Computed values

- the gas-phase ligand exchange YCl3 + BH3 → YHCl2 + BH2Cl: ωB97X-D3(BJ) length of the reacting Y–Cl bond in the first reactant 2.43 Å, Mayer bond order of the reacting Y-Cl bond in the first reactant 1.02, q(Y) (Hirshfeld, reactant 1) 0.87 e, length of the boron–hydrogen bond that reacts in the second reactant 1.20 Å, B-H Mayer BO (reacting bond, reactant 2) 0.98, q(B) (Hirshfeld, second reactant) 0.18 e
- gaseous YCl3(NH3): PBE0-D3(BJ) distance from the central Y to the ligand Cl atom 2.460 Å, distance from the central Y to the ligand N atom 2.421 Å, intrinsic atomic orbital (IAO) charge of the central Y atom 1.22 e, Bader charge of the central Y atom 2.14 e
- gaseous YCl3: PBE0-D3(BJ) distance from the central Y to the ligand Cl atom 2.431 Å, intrinsic atomic orbital (IAO) charge of the central Y atom 1.31 e, Bader charge of the central Y atom 2.16 e
- gaseous YCl2⁺, singlet, cation of: yttrium dichloride: ωB97X-D3(BJ) centre-to-ligand Y–Cl distance 2.336 Å, bond angle ∠(Cl–Y–Cl) 114 degrees
- gaseous YCl2(OEt)⁻, doublet, anion of: dichloro(ethoxo)yttrium: ωB97X-D3(BJ) centre-to-ligand Y–Cl distance 2.531 Å, R_Y–O 2.024 Å, bond angle ∠(Cl–Y–Cl) 113 degrees, smallest Cl–Y–O bond angle 110 degrees, maximum Cl-Y-O angle 112 degrees
- gaseous YCl3(CO): PBE0-D3(BJ) distance from the central Y to the ligand Cl atom 2.443 Å, distance from the central Y to the ligand C atom 2.606 Å, intrinsic atomic orbital (IAO) charge of the central Y atom 1.15 e, Bader charge of the central Y atom 2.13 e
- gaseous YCl2Br: PBE0-D3(BJ) distance from the central Y to the ligand Cl atom 2.428 Å, distance from the central Y to the ligand Br atom 2.586 Å, intrinsic atomic orbital (IAO) charge of the central Y atom 1.27 e, Bader charge of the central Y atom 2.13 e
- gaseous YCl2(SH)⁻, doublet, anion of: dichloro(sulfanyl)yttrium: ωB97X-D3(BJ) centre-to-ligand Y–Cl distance 2.508 Å, R_Y–S 2.600 Å, bond angle ∠(Cl–Y–Cl) 118 degrees, smallest Cl–Y–S bond angle 110 degrees, maximum Cl-Y-S angle 114 degrees